{"compound": "Ga4N3P", "space_group": "Pm, monoclinic", "system": "keeping the Al4N3P lattice", "method": "PET-MAD-S 1.6+D3(BJ) (machine-learned potential)", "remark": "without LO-TO splitting", "ω_max(Γ) [cm^-1]": 706}
{"compound": "AgK2O4Sb", "space_group": "I-4, tetragonal", "method": "HSE", "mean atomic volume [Å³ per atom]": 18.7}
{"compound": "As2In5Sb3", "space_group": "R3m, rhombohedral", "method": "GGA-PBEsol", "lowest optical phonon frequency at Γ (imaginary shown as negative) [cm^-1]": 25.22}
{"compound": "Ge3RuSr", "space_group": "I4mm, tetragonal", "method": "GGA-PBEsol", "near-Fermi-level density of states (DOS, window half-width ≈ 0.2 eV) [states/eV per atom]": 0.551, "direction-averaged Drude plasma frequency [eV]": 4.000, "in-plane Drude plasma frequency [eV]": 4.112, "Drude plasma energy ħω_p along the c axis [eV]": 3.765, "direction-averaged ρλ [10⁻¹⁶ Ω m²]": 15.75, "basal-plane ρλ [10⁻¹⁶ Ω m²]": 14.81}